Simulation summary

DFT (PBEsol) predicts that RbC$_{2}$N$_{2}$Br (space group C2/m) (-2.25% biaxial strain parallel to (001)) has a length of lattice vector a of 7.725 Å, a b-axis length of 4.527 Å, a length of lattice vector c of 9.663 Å, a density of 2.182 g/cm³, a ⟨d$_{NN}$⟩ of 1.626 Å and a d$_{min}$(Br–first shell) of 2.096 Å.
DFT-LDA predicts that PtSnTe$_{3}$S (space group P3m1) (uniaxial [11$\bar{2}$0] strain of +1%) (remark: doubtful: it relaxed to a cell whose proportions differ from the given one's by over 8%) has an atomic volume of 24.1 Å³/atom.
PET-MAD-S 1.6 (machine-learned potential) predicts that NaGaAs (space group C2/m) (P = 1.5 GPa) (remark: without LO-TO splitting) has a maximum zone-center phonon frequency (no LO-TO splitting) of 270 1/cm.
DFT (r2SCAN) gives La3CuSnSe7 (space group P63) (-4.5% uniaxial strain along [11-20]) (remark: without LO-TO splitting) a maximum zone-center phonon frequency (no LO-TO splitting) of 246 1/cm.
DFT (r2SCAN) gives ZrTiClF5 (space group I4mm) (remark: not the ground state) an E$_{form}$ of -3.39 eV/atom.
DFT (r2SCAN) predicts that AgHfZn$_{4}$ (space group P6/mmm) has a density of electronic states g(E) within roughly 0.2 eV on either side of the Fermi level of 0.375 states/eV per atom, an unscreened plasma energy averaged over polarisation directions of 5.756 eV, an ab-plane unscreened plasma frequency of 5.124 eV, a ħω_p,c of 6.846 eV, a ⟨ρλ⟩ (orientational average) of 11.62 10⁻¹⁶ Ω m² and a basal-plane resistivity scaling figure of merit (ρ$_{0λ}$) of 13.91 10⁻¹⁶ Ω m².
PBEsol+DMFT gives MgNiPtZn (space group F$\bar{4}$3m) a largest long-lived d-shell local moment in the paramagnetic state of 0.100 μ_B, a maximum instantaneous local moment of a d shell of 0.887 μ_B and a quasiparticle mass renormalisation of 1.257.
PBEsol on HSE06 bands + spin-orbit coupling predicts that Al$_{2}$PAs (space group P$\bar{4}$m2) (-3% biaxial strain parallel to (110)) has an isotropic average of the electron mobility at T = 300 K of 572.1 cm² V⁻¹ s⁻¹, a mean mobility of electrons parallel to the strained plane at T = 300 K of 501.4 cm² V⁻¹ s⁻¹, a 300 K electron mobility, perpendicular to the plane of strain of 713.4 cm² V⁻¹ s⁻¹, a one-third of the trace of the hole mobility tensor at 300 K of 250.4 cm² V⁻¹ s⁻¹, an average μ$_{h}$ in the strain plane at 300 K of 268.3 cm² V⁻¹ s⁻¹ and a hole mobility perpendicular to the strained plane at 300 K of 214.5 cm² V⁻¹ s⁻¹.
r²SCAN+rVV10 gives Bi$_{2}$Cl$_{2}$I$_{3}$Br (space group P1) a directional harmonic mean hole mass ⟨1/m$_{h}$*⟩⁻¹ of 0.961 m_0.
PET-OMAD-S (machine-learned potential) gives Sc$_{2}$Zr$_{3}$N$_{4}$ (space group P$\bar{3}$m1) an atomic volume of 12.8 Å³/atom.
hybrid DFT (HSE06) predicts that MoRh2Cu (space group I4/mmm) has a computed energy band gap of 0.00 eV.
PET-MAD-S 1.6+D3(BJ) (machine-learned potential) gives P$_{8}$SeS$_{3}$ (space group Cm) a G$_{H}$ of 27.49 GPa, a Young's modulus (Voigt–Reuss–Hill average) of 63.13 GPa, a maximum zone-centre phonon frequency ω$_{max}$ of the modelled cell of 457.7 1/cm, a ΔH$_{mix}$ relative to P$_{2}$Se (P21/m) and P$_{2}$S (P21/m) of 0.299 meV/atom and a Poisson's ratio (Voigt–Reuss–Hill average) of 0.148.
rVV10 gives CdGa$_{2}$HfO$_{6}$ (space group P$\bar{3}$m1) an E$_{form}$ of -2.22 eV/atom.
MACE-MPA-0 (machine-learned potential) predicts that HfRhPtZn (space group I$\bar{4}$m2) has an atomic volume of 15.8 Å³/atom.
rMS-RPBEl gives AuGaSe$_{2}$ (space group C2/m) (remark: doubtful: so small a gap may close between the k-points) a computed energy band gap of 0.09 eV.
hybrid DFT (HSE06) gives Ba$_{2}$ZrTiS$_{6}$ (space group Fm$\bar{3}$m) (remark: doubtful: it includes the strain energy of another functional's geometry) an E$_{form}$ of -1.88 eV/atom.
AM05 gives TiNiCuSi2 (space group I-4m2) an E$_{form}$ of -0.57 eV/atom.
BEEF-vdW gives In$_{4}$AuAs$_{5}$ (space group Imm2) an atomic volume of 29.5 Å³/atom.
DFT (PBEsol) predicts that Sn2Ge2STe3 (space group R3m) (+3% biaxial strain in the (0001) plane) has a strain energy of 12.08 meV/atom and a direction-averaged in-plane stress σ$_{ip}$ (positive for tension) of 2.346 GPa.
r²SCAN+D3(BJ) gives MgGeAsP (space group I2$_{1}$2$_{1}$2$_{1}$) an atomic volume of 22.9 Å³/atom.
r²SCAN+D3(BJ)-ATM gives Ca$_{4}$Cd$_{4}$Si$_{3}$Ge (space group I4mm) an atomic volume of 23.0 Å³/atom.
DFT (r2SCAN) predicts that Cu$_{2}$HfAs$_{2}$ (space group P$\bar{3}$m1) has an atomic volume of 16.9 Å³/atom.
optPBE-vdW predicts that RuAlCl$_{6}$ (space group R$\bar{3}$m) (remark: not the ground state) has a maximum site-projected spin moment of 0.769 μ_B.
DFT (r2SCAN) gives LaTlSeTe (space group R3m) a length of lattice vector a of 4.544 Å, a length of lattice vector c of 23.69 Å, a density of 6.466 g/cm³, a ⟨d$_{NN}$⟩ of 3.175 Å and a mean bond length at the Se site for 3-fold coordination of 3.016 Å.
Measurements on KAlO2 (Pbca) find a formation enthalpy of -1141 kJ/mol (298 K). r²SCAN+D3(BJ) predicts that KAlO$_{2}$ (space group Pna2$_{1}$) (remark: doubtful: it includes the strain energy of another functional's geometry) has an E$_{form}$ of -2.89 eV/atom.
DFT (r2SCAN) gives zinc blende ZnO (uniaxial strain ∥ [001]: +2.4%, transverse dimensions constant) a strain energy of 3.689 meV/atom and a uniaxial stress (+ tensile, − compressive) of 4.148 GPa.
r²SCAN+SOC predicts that Ti$_{4}$Co$_{2}$Al$_{3}$Ga$_{3}$ (space group I4/mmm) has a computed energy band gap of 0.00 eV.
hybrid DFT (HSE06) predicts that CaZnCdGaAl (space group C2) has a computed energy band gap of 0.00 eV.
hybrid DFT (HSE06) gives CsNaLiAs (space group R3m) an atomic volume of 32.8 Å³/atom.
DFT (r2SCAN) gives WMnMoAl (space group F$\bar{4}$3m) (in the WMnFeAl lattice) a ⟨d$_{NN}$⟩ of 2.519 Å and an avg. NN distance at the Mo site (8 neighbors) of 2.519 Å.
DFT (PBEsol) predicts that pyrite-type GeN$_{2}$ has an atomic volume of 8.6 Å³/atom.
PET-OMat-S (machine-learned potential) gives W$_{2}$IrNiCu$_{2}$Al$_{2}$ (space group P$\bar{4}$m2) (remark: doubtful: it relaxed to a cell whose proportions differ from the given one's by over 8%; without LO-TO splitting) a maximum zone-center phonon frequency (no LO-TO splitting) of 323 1/cm.